Computed values

Rb4AuBr7 [No. 12] / r2SCAN+rVV10 / electronic density of states at the Fermi level N(E_F): 0.063 per eV per atom
ZrCuSn [No. 194] / r2SCAN meta-GGA / electronic density of states at the Fermi level N(E_F): 0.33 per eV per atom
Ca2AuZn3Al4 [No. 115] / r2SCAN meta-GGA / electronic density of states at the Fermi level N(E_F): 0.35 per eV per atom
Y3RuRh [No. 14] / r2SCAN meta-GGA / electronic density of states at the Fermi level N(E_F): 0.62 per eV per atom
GdMn2Ge2 [No. 139] / r2SCAN meta-GGA / electronic density of states at the Fermi level N(E_F): 0.51 per eV per atom
PuWC2 [No. 62] / r2SCAN meta-GGA / electronic density of states at the Fermi level N(E_F): 0.20 per eV per atom
Bi3O3S [No. 148] / r2SCAN meta-GGA / electronic density of states at the Fermi level N(E_F): 0.25 per eV per atom
LaNi4As2 [No. 166] / r2SCAN meta-GGA / electronic density of states at the Fermi level N(E_F): 0.59 per eV per atom
Mn6C2N [No. 162] / r2SCAN meta-GGA / electronic density of states at the Fermi level N(E_F): 0.53 per eV per atom
Ca4Ga3Si [No. 25] / r2SCAN meta-GGA / electronic density of states at the Fermi level N(E_F): 0.54 per eV per atom
FeRuRh4 [No. 47] / r2SCAN meta-GGA / electronic density of states at the Fermi level N(E_F): 1.04 per eV per atom
SrAu2 [No. 74] / r2SCAN meta-GGA / electronic density of states at the Fermi level N(E_F): 0.28 per eV per atom